crystal; system; method; remark; ground-state defect charge q for ε_F at the valence-band maximum of In2O3 (bixbyite) [e]; ground-state defect charge q for ε_F at the conduction-band minimum of In2O3 (bixbyite) [e]
an O vacancy with added 2 H near the interface of amorphous Al2O3 on bixbyite In2O3(001); 5.2 Å into the amorphous Al2O3 from interface 1; TASK; "one site in one model; shallow levels aren't counted; the passivant doesn't stay bonded at the defect; includes a wider rearrangement of the stack"; 4; 2